First-principles data

1. Cs2HgFeBr6 (cesium mercury iron bromide) (space group I4/mmm): r²SCAN+U+rVV10 shifted to the HSE06 gap refractive index at long wavelengths 2.04, electronic permittivity 4.17, refractive index at 589 nm 2.27, birefringence at long wavelengths 0.253, birefringence at 589 nm 0.565, onset of direct absorption at 1 per μm 2.32 eV
2. Bi3Mn2O7 (bismuth manganese oxide) (space group Cm): r²SCAN+U shifted to the HSE06 gap refractive index at long wavelengths 2.49, electronic permittivity 6.22, refractive index at 589 nm 2.97, birefringence at long wavelengths 0.214, birefringence at 589 nm 1.257, onset of direct absorption at 1 per μm 1.76 eV